## Sc₅Ge₄ in Cmce
r2SCAN meta-GGA results
lowest principal resistivity ρ_min at 300 K (phonon scattering only): 36.76 μΩ·cm

## Sc₄As₃Se in Cmmm
r2SCAN meta-GGA results
lowest principal resistivity ρ_min at 300 K (phonon scattering only): 16.33 μΩ·cm

## Ti₂ScN₂ in Immm
r2SCAN meta-GGA results
lowest principal resistivity ρ_min at 300 K (phonon scattering only): 23.22 μΩ·cm

## beta-ZrSi in Cmcm
r2SCAN meta-GGA results
lowest principal resistivity ρ_min at 300 K (phonon scattering only): 11.42 μΩ·cm

## Rh₆LaSi₄ in P6̄m2
DFT (PBEsol) results
lowest principal resistivity ρ_min at 300 K (phonon scattering only): 17.81 μΩ·cm
maximum-to-minimum directional resistivity ratio: 1.36
phonon-limited electrical resistivity at 77 K from the Ziman formula: 2.70 μΩ·cm
phonon-limited temperature coefficient of resistivity α (300 K): 0.383 % per K
Drude scattering time τ at 300 K: 20.2 fs
ħω_p (PBEsol): 3.34 eV

## CdY₂N in Cmcm
r2SCAN meta-GGA results
lowest principal resistivity ρ_min at 300 K (phonon scattering only): 22.62 μΩ·cm

## RuMoNb₂ in Fm3̄m
r2SCAN meta-GGA results
lowest principal resistivity ρ_min at 300 K (phonon scattering only): 11.35 μΩ·cm

## Tl₄Sc₁₀O₃ in I4/mmm
DFT (PBEsol) results
lowest principal resistivity ρ_min at 300 K (phonon scattering only): 52.94 μΩ·cm
maximum-to-minimum directional resistivity ratio: 2.10
phonon-limited electrical resistivity at 77 K from the Ziman formula: 7.51 μΩ·cm
phonon-limited temperature coefficient of resistivity α (300 K): 0.389 % per K
Drude scattering time τ at 300 K: 14.8 fs
ħω_p (PBEsol): 2.27 eV

## Fe2Co4GaSi in P4/mmm
DFT (PBEsol) results
lowest principal resistivity ρ_min at 300 K (phonon scattering only): 6.46 μΩ·cm
average transport spin polarization P (phonon scattering only): 77 %
magnitude of the mean spin polarization P of the phonon-limited conductivity: 77 %
phonon-limited current spin polarization P, maximized over direction: 77 %

## Sc₅GeS₄ in I4/m
r2SCAN meta-GGA results
lowest principal resistivity ρ_min at 300 K (phonon scattering only): 23.41 μΩ·cm

## anti-NiAs-type NbN
r2SCAN meta-GGA results
lowest principal resistivity ρ_min at 300 K (phonon scattering only): 15.35 μΩ·cm

## TlNb₈C₄ in C2/m
r2SCAN meta-GGA results
lowest principal resistivity ρ_min at 300 K (phonon scattering only): 43.65 μΩ·cm

## InZr₂N in P6₃/mmc
r2SCAN meta-GGA results
lowest principal resistivity ρ_min at 300 K (phonon scattering only): 29.59 μΩ·cm

## Zr₄SiN₂ in Cmcm
r2SCAN meta-GGA results
lowest principal resistivity ρ_min at 300 K (phonon scattering only): 45.02 μΩ·cm

## Nd3Cu4Sn2Ge2 in Immm
r2SCAN meta-GGA results
lowest principal resistivity ρ_min at 300 K (phonon scattering only): 13.64 μΩ·cm

## V2SiC in P63/mmc
DFT (PBEsol) results
lowest principal resistivity ρ_min at 300 K (phonon scattering only): 20.32 μΩ·cm
maximum-to-minimum directional resistivity ratio: 1.56
phonon-limited electrical resistivity at 77 K from the Ziman formula: 1.73 μΩ·cm
phonon-limited temperature coefficient of resistivity α (300 K): 0.456 % per K
Drude scattering time τ at 300 K: 13.9 fs
ħω_p (PBEsol): 3.91 eV

## Nb₅Se₂S₂ in C2/m
DFT (PBEsol) results
lowest principal resistivity ρ_min at 300 K (phonon scattering only): 53.21 μΩ·cm
maximum-to-minimum directional resistivity ratio: 1.67
phonon-limited electrical resistivity at 77 K from the Ziman formula: 10.17 μΩ·cm
phonon-limited temperature coefficient of resistivity α (300 K): 0.371 % per K
Drude scattering time τ at 300 K: 7.3 fs
ħω_p (PBEsol): 3.07 eV

## ZnSc₂N in Cmcm
r2SCAN meta-GGA results
lowest principal resistivity ρ_min at 300 K (phonon scattering only): 18.24 μΩ·cm

## GaHf₂Si in Amm2
r2SCAN meta-GGA results
lowest principal resistivity ρ_min at 300 K (phonon scattering only): 11.79 μΩ·cm
maximum-to-minimum directional resistivity ratio: 2.46
electrical resistivity due to phonon scattering at 77 K, calculated with Ziman's formula and the r2SCAN functional: 3.08 μΩ·cm
phonon-limited (1/ρ)(dρ/dT) at T = 300 K from r2SCAN: 0.367 % per K
τ_Drude (300 K, r2SCAN): 15.4 fs
Drude plasma frequency calculated with r2SCAN: 4.04 eV

## InNb₂C MAX phase in P6₃/mmc
DFT (PBEsol) results
lowest principal resistivity ρ_min at 300 K (phonon scattering only): 17.07 μΩ·cm
maximum-to-minimum directional resistivity ratio: 1.83
phonon-limited electrical resistivity at 77 K from the Ziman formula: 2.31 μΩ·cm
phonon-limited temperature coefficient of resistivity α (300 K): 0.404 % per K
Drude scattering time τ at 300 K: 13.7 fs
ħω_p (PBEsol): 4.22 eV

## InCu₈ in I4/mmm
r2SCAN meta-GGA results
lowest principal resistivity ρ_min at 300 K (phonon scattering only): 3.19 μΩ·cm

## Al₂Ti₅C₃ MAX phase
DFT (PBEsol) results
lowest principal resistivity ρ_min at 300 K (phonon scattering only): 10.80 μΩ·cm
maximum-to-minimum directional resistivity ratio: 6.75
phonon-limited electrical resistivity at 77 K from the Ziman formula: 0.92 μΩ·cm
phonon-limited temperature coefficient of resistivity α (300 K): 0.452 % per K
Drude scattering time τ at 300 K: 28.3 fs
ħω_p (PBEsol): 3.39 eV

## Pd₅La in P6/mmm
DFT (PBEsol) results
lowest principal resistivity ρ_min at 300 K (phonon scattering only): 31.50 μΩ·cm
maximum-to-minimum directional resistivity ratio: 1.35
phonon-limited electrical resistivity at 77 K from the Ziman formula: 8.11 μΩ·cm
phonon-limited temperature coefficient of resistivity α (300 K): 0.344 % per K
Drude scattering time τ at 300 K: 8.0 fs
ħω_p (PBEsol): 4.00 eV

## CdPd₃Zr₂ in P4mm
r2SCAN meta-GGA results
lowest principal resistivity ρ_min at 300 K (phonon scattering only): 26.04 μΩ·cm